Computed values

Mn2FePd9 [P4/mmm] by SevenNet-0 (machine-learned potential) (remark: without LO-TO splitting) -> highest optical phonon frequency at Γ 169 1/cm